Simulation summary

Crystal, Space group, System, measured, Theory, Remark, EA [eV]
HgZnSSe (11-20) surface, P3m1, 6.0 Å film, -, DFT (PBEsol), -, 4.17
Sb₂SeTe₂, R3m, "2D slab, 2 layers", -, HSE06@PBE, doubtful, 4.72
GeSSe, P3m1, "2D slab, 1 layer", -, r2SCAN+D3(BJ), doubtful, 5.90
chalcopyrite MgSnAs₂ (110) surface, I-42d, 6.5 Å film, -, DFT (PBEsol), -, 4.69
CdSb (010) surface, Pbca, 8.4 Å film, -, r2SCAN meta-GGA, -, 3.71
ordoñezite (ZnSb₂O₆), -, "(001) surface plane, 9.3 Å film", -, DFT (PBEsol), -, 6.51
ordered Mg₀.₂Zn₀.₈Te (11-20) surface, R3m, 8.7 Å film, -, WC, -, 3.25
PbBrI, R3m, "2D slab, 2 layers", -, vdW-DF-cx, doubtful, 4.37
BaAgAs (11-20) surface, P6₃/mmc, 4.6 Å film, -, HSE06+D3(BJ), -, 2.38
CaCdF₄ (11-20) surface, R-3m, 5.7 Å film, -, DFT (PBEsol), -, 2.89
hexagonal GaS, -, "2D slab, 3 layers", -, PBEsol+D3, -, 3.91
CdHgAsI (11-20) surface, R3m, 9.2 Å film, -, DFT (PBEsol), -, 3.99
Mg2CdZn2Te5, Imm2, "(010) surface, 6.7 Å film", -, r2SCAN meta-GGA, -, 3.41
chalcopyrite ZnGeP₂ (110) surface, I-42d, 3.9 Å film, ZnGeP2 (I-42d): electron affinity = 3.5 eV, DFT (PBE), -, 4.38
Cd₃SeS₂ (100) surface, Imm2, 8.4 Å film, -, DFT (PBEsol), -, 4.34
K2Na3Cl5, I4/mmm, "(100) surface, 4.2 Å film", -, DFT (PBEsol), -, 1.65
Janus PtSSe, -, "2D slab, 1 layer", -, optB88-vdW, doubtful, 4.93
ordered Si₀.₅Sn₀.₅ (010) surface, Cm, "8.4 Å film, hydrogen-capped", -, DFT (PBEsol), -, 3.63
GaAl₃As₃Sb (010) surface, Cm, 6.1 Å film, -, PBE+D3(BJ), -, 5.03
ordered Sn₀.₅Ge₀.₅Se, P2₁/m, "2D slab, 2 layers", -, SCAN, -, 3.96
ordered Ca₂Si₀.₅Ge₀.₅ (101) surface, P4/mmm, 16.4 Å film, -, PBE0@PBE, -, 1.68
wolframite InTaO₄ (001) surface, -, 5.2 Å film, -, r2SCAN meta-GGA, -, 3.85
ordered Bi₂S₁.₅Te₁.₅, Cm, "2D slab, 2 layers", -, DFT-LDA, doubtful, 4.55
alpha-quartz GeO2, P3121, "(0001) surface, 13.4 Å film", -, DFT (PBE), -, 5.08